* O vacancy with 2 added F near the a-HfO$_{2}$/a-SiO$_{2}$ interface (model 2), 0.3 Å into the amorphous HfO2 from interface 1: HSE06 (remark: one site in one model) net spin magnetic moment in charge state 0 0.00 Bohr magnetons
* interstitial O near the interface of amorphous HfO2 on amorphous InGa3Zn2O8, 0.1 Å into the amorphous HfO2 from interface 2, bonded to 1 In + 2 O at charge +2, bonded to 2 Ga + 1 In + 1 Zn at charge -2: HSE06 (remark: one site in one model; its depth differs with its charge) net spin magnetic moment in charge state +2 0.00 Bohr magnetons, minimum bond length at the O atom (O–O bond), charge state +2 1.378 angstrom, IAO charge of the O atom, charge state +2 0.01 e
* V_O–H complex near the a-Al$_{2}$O$_{3}$/β-Ga$_{2}$O$_{3}$($\bar{2}$01) interface, 6.0 Å into the β-Ga2O3 from interface 1: HSE06 (remark: one site in one model; the passivant doesn't stay bonded at the defect) net spin magnetic moment in charge state +2 1 Bohr magnetons, shortest interatomic distance from the H atom to a bonded neighbour, O, charge state +2 0.972 angstrom, IAO charge of the H atom, charge state +2 0.38 e, largest atomic Hirshfeld spin population, on Ga, charge state +2 0.34 Bohr magnetons
* C on O's site with added H near the interface of amorphous SiO2 on amorphous InGaZnO4, 1.7 Å into the amorphous InGaZnO4 from interface 1: HSE06 (remark: one site in one model; the passivant doesn't stay bonded at the defect; its depth differs with its charge) net spin magnetic moment in charge state 0 1 Bohr magnetons, largest atomic Hirshfeld spin population, on C, charge state 0 0.64 Bohr magnetons